DFT results

Sr₇Mn₄O₁₅ (P2₁/c) was studied in r2SCAN+U, where its 46 component of the elastic stiffness tensor in Voigt notation equals 2.2 GPa.
Within r2SCAN, CaAgP (P2₁/m) is found to have a 44 component of the elastic stiffness tensor in Voigt notation of 50.2 GPa, a 55 component of the elastic stiffness tensor in Voigt notation of 43.2 GPa, a 66 component of the elastic stiffness tensor in Voigt notation of 45.3 GPa, a 15 component of the elastic stiffness tensor in Voigt notation of 1.6 GPa, a 25 component of the elastic stiffness tensor in Voigt notation of -1.4 GPa and a 35 component of the elastic stiffness tensor in Voigt notation of 0.0 GPa.